Computed values

Calculations on Sc2C (P-3m1) with r2SCAN meta-GGA yield a volume per atom of 18 Å³/atom.